DFT results

crystal; symmetry; system; method; result
BrCd4HOS3; P21/m; -; HSE06+D3; calculated band gap E_g 2.4 eV
BiNa3O4; P2/c; -; an optimally tuned hybrid (PBE-based); "tuned short-range exact-exchange admixture 24.0 %; ⟨r²⟩ − ⟨r⟩² of the Wannier function used for tuning 0.92 Å²"
(21-30) AlLaNi surface; P-62m; no spin; DFT-r2SCAN; surface energy 1.2 J m-2
MgO16Si2Ti3V2; C2/m; -; DFT-PBEsol; "elastic shear modulus 60 GPa; E-modulus 147 GPa"
AlBrC2Nb2Sc2; P63/mmc; face: (0 0 1); DFT-r2SCAN; "weighted surface energy γ̄ (Wulff shape) 0.45 J m-2; Wulff area ratio A_{hkl}/A_total for the dominant form 81 %; ECS flatness 7.61; elongation of the crystal's equilibrium form 1; ECS sphericity 0.51; formation energy ΔE_f for a 5 nm crystallite -0.738 eV/atom"
Na2Li2Zn3S5; R3m; -; DFT-HSE06; calculated direct band gap 3.12 eV
CCaN13Si8Y3; P3; -; r2SCAN+U ΔSCF, scaled to measurement; predicted lowest Ce³⁺ 4f → 5d excitation energy 2.28 eV
HgCd2Te2Se; Cmc21; -; r2SCAN+rVV10; magnetization M 0.0 μB per atom
MgNaSb; P4/nmm; -; r2SCAN+rVV10; E_f -0.6 eV/atom
NiSr; P63/mmc; -; r2SCAN+rVV10; calculated band gap E_g 0.0 eV
MgNi2O4; Imma; -; r2SCAN+U; "maximum atomic magnetic moment μ_max 1.70 Bohr magnetons; saturation magnetization 0.00 T; energy of the lowest non-ferromagnetic order relative to the ferromagnetic state -4 meV per magnetic atom"
CaI4Pb; C2/m; -; r2SCAN+rVV10; E_f -1.3 eV/atom